Computed values

According to r²SCAN, Ti2NbAlB8 [P6/mmm, no. 191] has a volumetric mass density of 4.81 g/cc, an energy relative to competing phases of 33 meV per atom, a cohesive energy per atom of 6.47 eV atom⁻¹ and a density of states at the Fermi energy of 0.22 per eV per atom. According to r²SCAN+rVV10, Mg2SnGeN4 [Pmn21] has a volumetric mass density of 4.85 g/cc, an energy relative to competing phases of 18 meV per atom and a cohesive energy per atom of 4.44 eV atom⁻¹. According to r²SCAN+rVV10, AgAl3As2Te2 [Pm, no. 6] has a volumetric mass density of 4.71 g/cc, an energy relative to competing phases of 73 meV per atom and a cohesive energy per atom of 3.61 eV atom⁻¹. According to r²SCAN, Sc3Hf2Si4 [Pnma, no. 62] has a volumetric mass density of 6.04 g/cc, an energy relative to competing phases of 38 meV per atom, a cohesive energy per atom of 5.64 eV atom⁻¹ and a density of states at the Fermi energy of 0.69 per eV per atom. At the r²SCAN level, sulvanite-type Cu3VSe4 shows a volumetric mass density of 5.32 g/cc, an energy relative to competing phases of -124 meV per atom and a cohesive energy per atom of 3.88 eV atom⁻¹. At the r²SCAN level, skutterudite FeSb3 shows a volumetric mass density of 7.18 g/cc, an energy relative to competing phases of 49 meV per atom, a cohesive energy per atom of 3.03 eV atom⁻¹ and a density of states at the Fermi energy of 0.16 per eV per atom. At the r²SCAN+rVV10 level, K2Ba(UO2)2(As2O7)(SeO4)2 [C2/c] (no spin) shows a volumetric mass density of 4.91 g/cc and a cohesive energy per atom of 4.95 eV atom⁻¹. According to r²SCAN, ilmenite CdTiO3 has a volumetric mass density of 5.85 g/cc, an energy relative to competing phases of -27 meV per atom and a cohesive energy per atom of 5.40 eV atom⁻¹. Experimentally, CdTiO3 (R-3) has a density of 5.8 g/cm³ (ilmenite). At the r²SCAN level, Mo3Ir [Pm-3n, no. 223] shows a volumetric mass density of 13.00 g/cc, an energy relative to competing phases of 72 meV per atom, a cohesive energy per atom of 6.08 eV atom⁻¹ and a density of states at the Fermi energy of 1.09 per eV per atom. According to r²SCAN, Al7Ta16AsO48 [Fmmm, no. 69] (spin-restricted) has a volumetric mass density of 8.34 g/cc and a cohesive energy per atom of 7.02 eV atom⁻¹. At the HSE level, Fe11O12 [P-1] shows a volumetric mass density of 5.73 g/cc and an energy relative to competing phases of 28 meV per atom. At the r²SCAN level, Sc6GeTe5 [C2/m, no. 12] shows a volumetric mass density of 5.45 g/cc, an energy relative to competing phases of 14 meV per atom, a cohesive energy per atom of 4.57 eV atom⁻¹ and a density of states at the Fermi energy of 0.64 per eV per atom. According to r²SCAN, Fe2Co3Al [Cmmm, no. 65] has a volumetric mass density of 7.66 g/cc, an energy relative to competing phases of 16 meV per atom, a cohesive energy per atom of 4.83 eV atom⁻¹ and a density of states at the Fermi energy of 0.17 per eV per atom. According to r²SCAN+rVV10, YbAuSn [P-6m2] has a volumetric mass density of 11.85 g/cc, an energy relative to competing phases of -73 meV per atom, a cohesive energy per atom of 4.01 eV atom⁻¹ and a density of states at the Fermi energy of 0.63 per eV per atom. At the r²SCAN+rVV10 level, LaSbS3 [P21/c, no. 14] shows a volumetric mass density of 4.61 g/cc, an energy relative to competing phases of 36 meV per atom and a cohesive energy per atom of 4.64 eV atom⁻¹. According to r²SCAN+U, BaTb2NiO5 [Immm] has a volumetric mass density of 7.93 g/cc and an energy relative to competing phases of 3 meV per atom.